DFT results

r2SCAN meta-GGA gives an O atom (bonded to 2 In and 2 Ga; to 1 In and 2 Ga without the defect; 3.16 Å from the defect) at interstitial H (charge -1; as a hydroxyl; nearest metals In at 2.4 Å, Zn at 2.5 Å, Ga at 2.6 Å, Zn at 2.9 Å and In at 3.0 Å) in amorphous InGaZnO4 (remark: such values missed their lab check; a learned potential made the glass; the structure isn't a minimum in HSE06; it may ionize in a larger cell; metals trap two of the electrons, and in HSE06 such forms are almost never as stable as charge +1) an oxygen-17 quadrupolar coupling C_Q of -2.51 MHz and an electric field gradient asymmetry parameter of 0.80. r2SCAN meta-GGA gives an O atom (bonded to 3 In and 1 Zn; 2.93 Å from the defect) at interstitial H (charge -1; as a hydroxyl; nearest metals Zn at 2.4 Å, In at 2.5 Å, In at 2.6 Å, In at 2.9 Å and In at 3.1 Å) in amorphous 5:1:3 indium-gallium-zinc oxide (remark: such values missed their lab check; a learned potential made the glass; it may ionize in a larger cell; metals trap two of the electrons, and in HSE06 such forms are almost never as stable as charge +1; includes a lasting rearrangement of the glass; the sign means little, as η is near 1) an oxygen-17 quadrupolar coupling C_Q of -1.10 MHz and an electric field gradient asymmetry parameter of 0.90. LAK on r2SCAN geometries predicts that an O atom (bonded to 1 Ga and 3 Zn; 3.26 Å from the defect) at interstitial H (charge +1; as a hydroxyl; nearest metals Zn at 2.5 Å, Zn at 2.7 Å, Zn at 2.8 Å, Ga at 2.8 Å and Ga at 3.1 Å) in gallium zinc oxide (amorphous, 1 Ga per 2 Zn) (remark: such values missed their lab check; a learned potential made the glass; includes a lasting rearrangement of the glass) has an oxygen-17 quadrupolar coupling C_Q of -2.11 MHz. r2SCAN meta-GGA gives an O atom (neighbours Ga at 1.85 Å (which has 4 O), In at 2.03 Å (5 O), In at 2.08 Å (5 O); 3.81 Å from the defect) at interstitial H (charge -1; as H on metal; nearest metals Zn at 1.7 Å, In at 1.9 Å, Ga at 2.4 Å, Zn at 3.2 Å and In at 3.3 Å) in amorphous 3:1:2 indium-gallium-zinc oxide (remark: such values missed their lab check; a learned potential made the glass; usually not the lowest form at this charge) an oxygen-17 quadrupolar coupling C_Q of 4.19 MHz and an electric field gradient asymmetry parameter of 0.41. HSE06 on r2SCAN geometries predicts that an O atom (bonded to 1 In and 2 Ga at 1.89 to 2.05 Å) in indium gallium oxide (amorphous, 1 In per 2 Ga) (defect-free, quenched sample 2) (remark: such values missed their lab check; a learned potential made the glass) has an oxygen-17 quadrupolar coupling C_Q of 5.11 MHz. r2SCAN with semicore states predicts that an O atom (bonded to 2 In, 1 Ga and 1 Zn at 1.87 to 2.33 Å) in amorphous 3:1:1 indium-gallium-zinc oxide (defect-free, quenched sample 1) (remark: such values missed their lab check; a learned potential made the glass) has an oxygen-17 quadrupolar coupling C_Q of 4.07 MHz. r2SCAN with semicore states gives an O atom (bonded to 4 In at 2.10 to 2.27 Å) in amorphous 4:1:1 indium-gallium-zinc oxide (defect-free, quenched sample 2) (remark: such values missed their lab check; a learned potential made the glass) an oxygen-17 quadrupolar coupling C_Q of 2.45 MHz. r2SCAN meta-GGA predicts that an O atom (bonded to 1 In, 1 Ga and 1 Zn; 3.32 Å from the defect) at interstitial H (charge +1; as a hydroxyl; nearest metals Zn at 2.5 Å, Zn at 2.6 Å, In at 2.8 Å, Zn at 2.9 Å and Zn at 3.0 Å) in amorphous 2:1:2 indium-gallium-zinc oxide (remark: such values missed their lab check; a learned potential made the glass) has an oxygen-17 quadrupolar coupling C_Q of 4.65 MHz and an electric field gradient asymmetry parameter of 0.31. r2SCAN meta-GGA gives an O atom (bonded to 1 In, 1 Ga and 2 Zn at 1.91 to 2.12 Å) in amorphous In-Ga-Zn oxide (In:Ga:Zn = 1:1:2) (defect-free, quenched sample 3) (remark: such values missed their lab check; a learned potential made the glass) an oxygen-17 quadrupolar coupling C_Q of 2.23 MHz and an electric field gradient asymmetry parameter of 0.63. HSE06 on r2SCAN geometries gives an O atom (bonded to 2 In, 1 Ga and 1 Zn; 3.49 Å from the defect) at interstitial H (charge +1; as a hydroxyl; nearest metals In at 2.3 Å, Ga at 2.6 Å, In at 2.6 Å, In at 2.7 Å and Ga at 2.9 Å) in amorphous 2:2:1 indium-gallium-zinc oxide (remark: such values missed their lab check; a learned potential made the glass; the sign means little, as η is near 1) an oxygen-17 quadrupolar coupling C_Q of -1.95 MHz. r2SCAN meta-GGA gives an O atom (bonded to 1 In, 2 Ga and 1 Zn; 2.80 Å from the defect) at an O vacancy (charge +2; the missing O was bonded to 2 In and 1 Ga; nearest metals In at 2.2 Å, Ga at 2.7 Å, Zn at 2.7 Å, In at 2.7 Å and Zn at 3.0 Å) in amorphous 2:1:1 indium-gallium-zinc oxide (remark: such values missed their lab check; a learned potential made the glass) an oxygen-17 quadrupolar coupling C_Q of 2.99 MHz and an electric field gradient asymmetry parameter of 0.71. r2SCAN meta-GGA gives an O atom (bonded to 2 In and 1 Ga; to 2 In and 2 Ga without the defect; 3.34 Å from the defect) at an O vacancy (charge +2; the missing O was bonded to 1 In, 2 Ga and 1 Zn; nearest metals Ga at 2.4 Å, Zn at 2.5 Å, In at 2.5 Å, Ga at 2.8 Å and Ga at 3.6 Å) in amorphous 1:2:1 indium-gallium-zinc oxide (remark: such values missed their lab check; a learned potential made the glass) an oxygen-17 quadrupolar coupling C_Q of -1.82 MHz and an electric field gradient asymmetry parameter of 0.85. LAK on r2SCAN geometries predicts that an O atom (bonded to 1 In and 2 Ga; 3.04 Å from the defect) at an O vacancy (charge +2; the missing O was bonded to 1 In and 2 Ga; nearest metals Ga at 2.6 Å, In at 2.7 Å, Ga at 3.1 Å, Ga at 3.3 Å and Zn at 3.4 Å) in amorphous 1:4:1 indium-gallium-zinc oxide (remark: such values missed their lab check; a learned potential made the glass; includes a lasting rearrangement of the glass) has an oxygen-17 quadrupolar coupling C_Q of 3.12 MHz. r2SCAN with semicore states predicts that an O atom (bonded to 3 In and 1 Ga at 1.87 to 2.41 Å) in indium gallium oxide (amorphous, 1 In per 1 Ga) (defect-free, quenched sample 1) (remark: such values missed their lab check; a learned potential made the glass) has an oxygen-17 quadrupolar coupling C_Q of -2.12 MHz. LAK on r2SCAN geometries gives an O atom (bonded to 3 In; to 4 In without the defect; 3.50 Å from the defect) at interstitial H (charge +1; as a hydroxyl; nearest metals In at 2.7 Å, In at 2.8 Å, In at 2.8 Å, In at 3.0 Å and In at 3.0 Å) in indium gallium oxide (amorphous, 3 In per 1 Ga) (remark: such values missed their lab check; a learned potential made the glass; includes a lasting rearrangement of the glass) an oxygen-17 quadrupolar coupling C_Q of -3.71 MHz. r2SCAN meta-GGA predicts that an O atom (bonded to 2 In and 2 Zn at 1.97 to 2.34 Å) in amorphous 1:1:4 indium-gallium-zinc oxide (defect-free, quenched sample 4) (remark: such values missed their lab check; a learned potential made the glass; the sign means little, as η is near 1) has an oxygen-17 quadrupolar coupling C_Q of -2.48 MHz and an electric field gradient asymmetry parameter of 0.98.